With r2SCAN meta-GGA, we obtain for the VB–CdZnTe2(001) interface an interface energy E_int of 2.36 J m-2.
With r2SCAN meta-GGA, we obtain for the TiIr–F-terminated diamond(110) interface an interface energy E_int of -3.78 J m-2.
Calculations on the WIr3–diamond(111) interface with r2SCAN meta-GGA yield an interface energy E_int of 4.21 J m-2.
Calculations on the La5Si3–N-terminated diamond(100) interface with r2SCAN meta-GGA yield an interface energy E_int of 1.67 J m-2.